DFT results

Crystal	Space group	Theory	Result
La<sub>6</sub>SnZn<sub>5</sub>	Cmmm, No. 65	r2SCAN	imaginary part of the interband dielectric function at 0.5 eV 53; imaginary part of the interband dielectric function at 0.75 eV 27; imaginary part of the interband dielectric function at 1 eV 35; imaginary part of the interband dielectric function at 1.25 eV 36; imaginary part of the interband dielectric function at 1.5 eV 30; imaginary part of the interband dielectric function at 2 eV 22
EuRh2P2	I4/mmm	r2SCAN	imaginary part of the interband dielectric function at 3 eV 12; imaginary part of the interband dielectric function at 5 eV 7.4
Au<sub>2</sub>Mg<sub>3</sub>Y	Pmc2<sub>1</sub>, No. 26	r2SCAN	imaginary part of the interband dielectric function at 3 eV 7.3; imaginary part of the interband dielectric function at 5 eV 3.8
Pd<sub>3</sub>Si<sub>5</sub>Sr<sub>2</sub>	Ibam, No. 72	r2SCAN	imaginary part of the interband dielectric function at 0.5 eV 98; imaginary part of the interband dielectric function at 0.75 eV 52; imaginary part of the interband dielectric function at 1 eV 30; imaginary part of the interband dielectric function at 1.25 eV 22; imaginary part of the interband dielectric function at 1.5 eV 19; imaginary part of the interband dielectric function at 2 eV 13
AuBa<sub>2</sub>NNi	P4/mmm, No. 123	r2SCAN	imaginary part of the interband dielectric function at 0.5 eV 30; imaginary part of the interband dielectric function at 0.75 eV 22; imaginary part of the interband dielectric function at 1 eV 18; imaginary part of the interband dielectric function at 1.25 eV 12; imaginary part of the interband dielectric function at 1.5 eV 8.8; imaginary part of the interband dielectric function at 2 eV 5.6
CoNi	P4/nmm	r2SCAN	imaginary part of the interband dielectric function at 3 eV 14; imaginary part of the interband dielectric function at 5 eV 4.0
LaPtRh	P-6m2, No. 187	r2SCAN	imaginary part of the interband dielectric function at 3 eV 20; imaginary part of the interband dielectric function at 5 eV 7.7
half-Heusler MnIrSb	F-43m	r2SCAN	imaginary part of the interband dielectric function at 0.5 eV 21; imaginary part of the interband dielectric function at 0.75 eV 22; imaginary part of the interband dielectric function at 1 eV 14; imaginary part of the interband dielectric function at 1.25 eV 6.8; imaginary part of the interband dielectric function at 1.5 eV 5.5; imaginary part of the interband dielectric function at 2 eV 13
BaAgSn3	I4mm	r2SCAN	imaginary part of the interband dielectric function at 3 eV 16; imaginary part of the interband dielectric function at 5 eV 4.5
GaNi<sub>2</sub>Zn	P4/mmm, No. 123	r2SCAN	imaginary part of the interband dielectric function at 0.5 eV 26; imaginary part of the interband dielectric function at 0.75 eV 8.1; imaginary part of the interband dielectric function at 1 eV 7.2; imaginary part of the interband dielectric function at 1.25 eV 8.8; imaginary part of the interband dielectric function at 1.5 eV 11; imaginary part of the interband dielectric function at 2 eV 9.6
YCoGa6	P4/mmm	r2SCAN	imaginary part of the interband dielectric function at 0.5 eV 76; imaginary part of the interband dielectric function at 0.75 eV 42; imaginary part of the interband dielectric function at 1 eV 26; imaginary part of the interband dielectric function at 1.25 eV 20; imaginary part of the interband dielectric function at 1.5 eV 25; imaginary part of the interband dielectric function at 2 eV 27
Pt<sub>9</sub>SbTi<sub>2</sub>	P4/mmm, No. 123	r2SCAN	imaginary part of the interband dielectric function at 0.5 eV 40; imaginary part of the interband dielectric function at 0.75 eV 39; imaginary part of the interband dielectric function at 1 eV 48; imaginary part of the interband dielectric function at 1.25 eV 36; imaginary part of the interband dielectric function at 1.5 eV 27; imaginary part of the interband dielectric function at 2 eV 34
Al<sub>4</sub>Sc<sub>3</sub>Ti	P4/mmm, No. 123	r2SCAN	imaginary part of the interband dielectric function at 0.5 eV 18; imaginary part of the interband dielectric function at 0.75 eV 20; imaginary part of the interband dielectric function at 1 eV 25; imaginary part of the interband dielectric function at 1.25 eV 27; imaginary part of the interband dielectric function at 1.5 eV 32; imaginary part of the interband dielectric function at 2 eV 27
GaIrNb<sub>14</sub>	Cmmm, No. 65	r2SCAN	imaginary part of the interband dielectric function at 0.5 eV 153; imaginary part of the interband dielectric function at 0.75 eV 81; imaginary part of the interband dielectric function at 1 eV 55; imaginary part of the interband dielectric function at 1.25 eV 42; imaginary part of the interband dielectric function at 1.5 eV 37; imaginary part of the interband dielectric function at 2 eV 25
Pd<sub>9</sub>Te<sub>2</sub>Zr	P4/mmm, No. 123	r2SCAN	imaginary part of the interband dielectric function at 0.5 eV 85; imaginary part of the interband dielectric function at 0.75 eV 48; imaginary part of the interband dielectric function at 1 eV 31; imaginary part of the interband dielectric function at 1.25 eV 18; imaginary part of the interband dielectric function at 1.5 eV 17; imaginary part of the interband dielectric function at 2 eV 24
Al<sub>2</sub>C<sub>2</sub>Ta<sub>3</sub>Ti	P3m1, No. 156	r2SCAN	imaginary part of the interband dielectric function at 0.5 eV 46; imaginary part of the interband dielectric function at 0.75 eV 27; imaginary part of the interband dielectric function at 1 eV 23; imaginary part of the interband dielectric function at 1.25 eV 22; imaginary part of the interband dielectric function at 1.5 eV 22; imaginary part of the interband dielectric function at 2 eV 16
Ba<sub>4</sub>I<sub>2</sub>SeTe	P2/m, No. 10	r2SCAN+rVV10	imaginary part of the interband dielectric function at 3 eV 0.30; imaginary part of the interband dielectric function at 5 eV 3.9
NbTa<sub>2</sub>Ti	P4/mmm, No. 123	r2SCAN	imaginary part of the interband dielectric function at 0.5 eV 152; imaginary part of the interband dielectric function at 0.75 eV 59; imaginary part of the interband dielectric function at 1 eV 32; imaginary part of the interband dielectric function at 1.25 eV 21; imaginary part of the interband dielectric function at 1.5 eV 14; imaginary part of the interband dielectric function at 2 eV 8.2
AuMgPdTi	F-43m, No. 216	r2SCAN	imaginary part of the interband dielectric function at 3 eV 11; imaginary part of the interband dielectric function at 5 eV 6.9
AsLaPPd<sub>2</sub>	P4/nmm, No. 129	r2SCAN	imaginary part of the interband dielectric function at 3 eV 11; imaginary part of the interband dielectric function at 5 eV 7.6
GaMg<sub>2</sub>Pt<sub>5</sub>	Pbam, No. 55	r2SCAN	imaginary part of the interband dielectric function at 0.5 eV 59; imaginary part of the interband dielectric function at 0.75 eV 40; imaginary part of the interband dielectric function at 1 eV 36; imaginary part of the interband dielectric function at 1.25 eV 35; imaginary part of the interband dielectric function at 1.5 eV 38; imaginary part of the interband dielectric function at 2 eV 34
Dy<sub>9</sub>O<sub>5</sub>Sb<sub>5</sub>	P4/n, No. 85	r2SCAN	imaginary part of the interband dielectric function at 0.5 eV 9.9; imaginary part of the interband dielectric function at 0.75 eV 2.7; imaginary part of the interband dielectric function at 1 eV 1.9; imaginary part of the interband dielectric function at 1.25 eV 1.7; imaginary part of the interband dielectric function at 1.5 eV 2.6; imaginary part of the interband dielectric function at 2 eV 4.6
Sc3Ni2Sn4	C2/m	r2SCAN	imaginary part of the interband dielectric function at 3 eV 16; imaginary part of the interband dielectric function at 5 eV 9.8
Ga<sub>2</sub>Sc<sub>2</sub>Zn<sub>15</sub>	R-3m, No. 166	r2SCAN	imaginary part of the interband dielectric function at 3 eV 25; imaginary part of the interband dielectric function at 5 eV 5.0
Ga<sub>2</sub>Ir<sub>2</sub>Sc	P4/mbm, No. 127	r2SCAN	imaginary part of the interband dielectric function at 3 eV 9.2; imaginary part of the interband dielectric function at 5 eV 10
BiRhSb	P2<sub>1</sub>/c, No. 14	r2SCAN	imaginary part of the interband dielectric function at 3 eV 25; imaginary part of the interband dielectric function at 5 eV 8.5
Ba6MgZn5	Cmmm	r2SCAN	imaginary part of the interband dielectric function at 3 eV 3.9; imaginary part of the interband dielectric function at 5 eV 2.4
IrRuScSn	F-43m, No. 216	r2SCAN	imaginary part of the interband dielectric function at 3 eV 15; imaginary part of the interband dielectric function at 5 eV 13
GaMnSi	I4/mmm, No. 139	r2SCAN	imaginary part of the interband dielectric function at 0.5 eV 17; imaginary part of the interband dielectric function at 0.75 eV 15; imaginary part of the interband dielectric function at 1 eV 16; imaginary part of the interband dielectric function at 1.25 eV 10; imaginary part of the interband dielectric function at 1.5 eV 6.8; imaginary part of the interband dielectric function at 2 eV 7.1
Ta5Ga2Ge	I4/mcm	r2SCAN	imaginary part of the interband dielectric function at 0.5 eV 71; imaginary part of the interband dielectric function at 0.75 eV 40; imaginary part of the interband dielectric function at 1 eV 28; imaginary part of the interband dielectric function at 1.25 eV 29; imaginary part of the interband dielectric function at 1.5 eV 23; imaginary part of the interband dielectric function at 2 eV 22
AgAu<sub>12</sub>Zn<sub>3</sub>	P4/mmm, No. 123	r2SCAN	imaginary part of the interband dielectric function at 0.5 eV 120; imaginary part of the interband dielectric function at 0.75 eV 38; imaginary part of the interband dielectric function at 1 eV 16; imaginary part of the interband dielectric function at 1.25 eV 8.9; imaginary part of the interband dielectric function at 1.5 eV 6.0; imaginary part of the interband dielectric function at 2 eV 3.5
InZrTe	P4/nmm	r2SCAN	imaginary part of the interband dielectric function at 0.5 eV 17; imaginary part of the interband dielectric function at 0.75 eV 17; imaginary part of the interband dielectric function at 1 eV 21; imaginary part of the interband dielectric function at 1.25 eV 13; imaginary part of the interband dielectric function at 1.5 eV 12; imaginary part of the interband dielectric function at 2 eV 10